First-principles data

substitutional zinc on an nickel site in a-Ni50Zr50, averaged over sites by r2SCAN (remark: a learned potential made the glass) → Bader charge on the Zn atom -1.14 e, V_Bader(Zn) 19.5 Å³, on-site magnetic moment of Zn 0 Bohr magnetons, nearest-neighbor distance of Zn 2.54 angstrom
wurtzite AlN (space group P63mc), Ga_Al-V_N, spin state with total moment 0 μB for defect charge +1 and 1 μB for defect charge 0 by HSE06 + one-dimensional multiphonon theory (remark: from an extrapolated curve; other routes probably dominate; such values missed their lab check badly, and real capture can be far faster) → electron trapping cross-section at 300 K, direct multiphonon mechanism, trap charge +1 before capture 3.5e-16 cm², electron trapping cross-section at 150 K, direct multiphonon mechanism, trap charge +1 before capture 4.1e-16 cm², electron trapping cross-section at 450 K, direct multiphonon mechanism, trap charge +1 before capture 4e-16 cm², direct multiphonon electron capture coefficient at 300 K for the defect in charge state +1 7.5e-09 cm³/s, Ea of the electron capture cross section around 300 K, defect initially in charge state +1 0.00 eV
SiO2 on Si(001) under 1.5% biaxial compression, O atom (bonded to 1 H at 1.05 Å and 2 Si at 1.72 Å; bonded to the added H; 4.2 Å into the amorphous SiO2 from the interface) at interstitial H (charge +1; 4.8 Å into the amorphous SiO2 from the interface) in a stack by HSE06 ΔSCF (remark: atoms' shifts narrowly missed their lab check; one small model of the interface) → O 1s binding energy shift relative to the average inside the defect-free amorphous SiO2 2.84 eV
In-Ga-Zn oxide (amorphous, 1:4:1 metal atomic ratio), Zn atom (bonded to 4 O; 2.85 Å from the defect) at interstitial H (charge -1; as a hydroxyl; nearest metals Ga at 2.5 Å, Ga at 2.7 Å, In at 2.7 Å, In at 2.7 Å and Zn at 2.8 Å) by r2SCAN (remark: such values missed their lab check; a learned potential made the glass; metals trap two of the electrons, and in HSE06 such forms are almost never as stable as charge +1; includes a lasting rearrangement of the glass) → ⁶⁷Zn quadrupole coupling constant (C_Q) 27.1 MHz, quadrupole asymmetry parameter η 0.82
α-In2Se3-type monolayer of GaInSe3 (Se-Ga-Se-In-Se from the bottom), E(AbCaB) − E(polar, fourfold metal below), AbCaB with sixfold metals and centred middle anion on its own relaxed lattice by PBEsol (remark: not checked against measurements) → total energy minus that of the polar structure 347.50 meV per 5-atom cell
polar Pca2₁ ZrO2 containing La on 6.25% of cation sites together with compensating O-site vacancies on 1.56% of O sites, ε = -3% (biaxial), (001) film, Zr30La2O63 SQS supercell, uniform P reversal, spacer and polar layers trading places by r2SCAN+rVV10 (remark: not checked against measurements) → transition-state energy for polarization switching, relative to the initial polar state 54.5 meV per formula unit, energy difference between the reversed and initial states at fixed dopant positions 47.4 meV per formula unit, spontaneous polarization Ps (half the switched charge along c) 58.3 μC/cm2
an O vacancy with added S near the interface of amorphous La2O3 on amorphous SiO2, 1.8 Å into the amorphous La2O3 from interface 1 by r2SCAN (remark: one site in one model; the defect moves or rebonds away from this site; a lower structure may be missing; the passivant doesn't stay bonded at the defect; includes a wider rearrangement of the stack; an unsure charge correction; its depth differs with its charge; not checked against measurements) → binding energy of S relative to a free S atom (positive if bound), Fermi level at the VBM of amorphous La2O3 10.44 eV
ordered In0.25Al0.75As (space group P-43m), point defect Sn_As, ordered alloy, chemical potentials referenced to the elemental phases by rev-vdW-DF2 with HSE06 band edges (remark: not checked against measurements) → ΔHf (EF = E_VBM + Eg/2) 1.99 eV, q minimizing the formation energy E_f(q) at EF = Eg/2 above the VBM -1 e
Br-adsorbed GaAs(110) (θ = 11.8 Br/nm², initially adsorbate-free surface), 1.35 nm² surface cell by rev-vdW-DF2//r2SCAN+rVV10 (remark: a rebuilt layer, which a real surface needn't reach; r2SCAN+rVV10 missed its lab check on level shifts) → shift of the vacuum level from the unmodified surface, relative to the potential deep in the slab 0.75 eV
ordered AlSb0.75As0.25 (space group P-43m), point defect P_Al, ordered alloy by DD-RSH-CAM → most positive stable charge state 2 e, lowest stable defect charge state 0.00 e
gaseous MnCp(CO)2(N2)⁺, doublet, cation of: dicarbonyl(cyclopentadienyl)(dinitrogen)manganese by ωB97M-V//ωB97X-D3(BJ) → electronic energy of the quartet relative to the doublet 0.39 eV, sextet–doublet electronic energy difference, E(sextet) − E(doublet) 0.45 eV
sinoite (Si2N2O), point defect Bi_Si, spin-polarized, total moment 1 μB at charge state -2 and 0 μB at charge state -3, not the lowest-energy structure but a metastable one at charge state -2 by r2SCAN (remark: it has rearranged away from the named sites; one charge is never the lowest (negative U); the same atoms are lower as another defect) → generalized coordinate change ΔQ, charge states -2/-3 16.27 amu^½ Å, largest atomic displacement between the -2 and -3 charge states 1.01 angstrom